With HSE06 on r2SCAN geometries, we obtain for an O atom (bonded to 1 In, 1 Ga and 1 Zn; 3.20 Å from the defect) at an O vacancy holding one H (charge +1; as H on metal; the missing O was bonded to 1 In and 2 Ga; nearest metals Ga at 1.9 Å, In at 2.1 Å, Ga at 2.4 Å, Zn at 2.8 Å and In at 3.6 Å) in amorphous InGaZnO_x (In/Ga/Zn molar ratio 1/2/1) (remark: such values missed their lab check; a learned potential made the glass) a C_Q (e²qQ/h) of ¹⁷O of 6.73 MHz.
With rev-vdW-DF2, we obtain for an ordered monolayer of the sulfonic acid C4H10O3S (R-SO3H → RSO3* + ½ H2, R = butyl) on pristine (111) facet of Ir (4.49 molecules per nm², 2 per cell) (remark: not checked against measurements; a thicker slab probably binds a little more strongly) a reaction energy per molecule relative to the uncoated surface and gas-phase molecules (negative = favorable) of -1.18 eV and a grafting energy per unit area from the vapour onto the ungrafted surface (negative = favourable) of -5.3 eV/nm².
With DFT (r2SCAN), we obtain for a Ga atom (bonded to 5 O; to 4 O without the defect; 3.76 Å from the defect) at an O vacancy (charge 0; the missing O was bonded to 3 Ga; nearest metals Ga at 1.4 Å, Ga at 1.7 Å, Ga at 2.3 Å, Ga at 3.0 Å and Ga at 3.6 Å) in amorphous form of Ga2O3 (remark: such values missed their lab check; a learned potential made the glass) a ⁷¹Ga NMR quadrupolar coupling parameter C_Q of -17.8 MHz and an electric field gradient asymmetry parameter of 0.39.
With RPBE//rev-vdW-DF2, we obtain for acac/Ni2Al3(10-11) (Al-terminated) (1.93 nm² cell, acac: acetylacetonate) (remark: not checked against measurements; the surface itself rearranges; at best metastable in rev-vdW-DF2; a forced packing, past saturation) an integral formation energy per adsorbate at 4.7 nm⁻² coverage, vs. CH4(g), H2O(g) and H2(g) of 6.65 eV.
Calculations on a C atom (in C2H5Zn; bonded to 2 H, C and Zn) of the adsorbed product of the step O-H* + ZnEt2 → O-ZnEt* + C2H6 on hydroxyl-terminated hexagonal La2O3(0001) with a surface OH density of 10.0 nm⁻² (coverage 0.83 per nm²) with r2SCAN on r2SCAN+rVV10 geometries (remark: one of several forms of this termination; the surface is metastable, as it has a lower form; the product may have lower forms) yield a Q_Bader of C (ground state) of -0.30 e.
With harmonic transition-state theory on optB88-vdW//rev-vdW-DF2, we obtain for the dissociation of Al(N(CH3)2)2(Me-amd)* into Al(N(CH3)2)2* and Me-amd* on Al/Ru-terminated RuAl(110) (Me-amd: N,N'-dimethylacetamidinate) (remark: the same calculation in rev-vdW-DF2 missed its lab check on barriers) a log10 of the forward rate constant in s⁻¹ at 200 °C of 10.2, a log10 of the forward rate constant in s⁻¹ at 300 °C of 10.8, a log10 of the forward rate constant in s⁻¹ at 400 °C of 11.3, a base-10 logarithm of the per-site reverse rate constant in s⁻¹ at 300 °C and unit coverages of 8.3 and a reactive sticking coefficient at 300 °C (log10) of 0.0.
With RPBE//rev-vdW-DF2, we obtain for the reaction Rh(hfac)(CO)2* → Rh(hfac)(CO)* + CO* on Rh(111) precovered with 10.2 Si per nm² (1.57 nm² cell, hfac: hexafluoroacetylacetonate) (remark: the barrier may be too high, as the path starts above the reactants' lowest state) an energy of the activated complex relative to the reactant in the gas phase of -0.32 eV.
Calculations on Hf-site Sc adjacent to Zr-site La in ordered Hf0.5Zr0.5O2 (space group Pc, monoclinic) (polar orthorhombic phase, Hf and Zr in alternate (001) planes, charge -1, spin 1/2, about C1 symmetry, nucleus: Sc with 7 O at 2.03 to 2.40 Å, part of the defect, 2.09 Å from the atom with the most spin) with hybrid DFT (HSE06) (remark: not checked against measurements; this charge is never the stable one; the sign means little, as η is near 1) yield a ⁴⁵Sc quadrupolar coupling constant CQ of -6.47 MHz and an asymmetry parameter η of 0.93.